First-principles data

We ran MACE-MPA-0 (machine-learned potential) on NbO8RuTa2 (Cmmm) and found that its bulk modulus K is 209 GPa. When TiW3Al2C2 (P-6m2) is calculated with MACE-MPA-0 (machine-learned potential), the bulk modulus K is 202 GPa. When ordered Hg0.5Zn0.5O (P3m1) is calculated with GGA-PBE, the bulk modulus K is 95 GPa. When wurtzite AlAs is calculated with DFT-LDA, the bulk modulus K is 75 GPa. Measurements on AlAs (zincblende, F-43m) find a bulk modulus of 74.4 GPa.